monoclinic KCu2Mg2V3O12 [C2/c, #15]
functional: hybrid DFT (HSE06)
calculated smallest direct gap: 3.47 eV

monoclinic Ba2Np3S8 [C2/m, #12]
functional: r²SCAN+rVV10
calculated smallest direct gap: 0.98 eV

monoclinic C6H3KN2O4 [Cc, #9]
functional: hybrid DFT (HSE06)
calculated smallest direct gap: 3.95 eV
calculated E_gap with SO coupling: 3.87 eV

hexagonal Y3WO6(BO3) [P6_3, #173]
functional: hybrid DFT (HSE06)
calculated smallest direct gap: 4.98 eV
calculated E_gap with SO coupling: 4.88 eV
calculated direct band gap with SOC: 4.93 eV

orthorhombic SrRhH5 [Pbcm, #57]
functional: hybrid DFT (HSE06)
calculated smallest direct gap: 2.90 eV
calculated E_gap with SO coupling: 2.53 eV

monoclinic silver(I) tellurite [C2/m, #12]
functional: hybrid DFT (HSE06)
calculated smallest direct gap: 3.28 eV
calculated E_gap with SO coupling: 3.09 eV
calculated direct band gap with SOC: 3.19 eV

Ca2SnIrO6 [P21/c]
functional: hybrid DFT (HSE06)
calculated smallest direct gap: 1.72 eV

monoclinic Na3IrBr6 [P2_1/c, #14]
functional: r²SCAN+rVV10
calculated smallest direct gap: 2.06 eV
calculated E_gap with SO coupling: 1.95 eV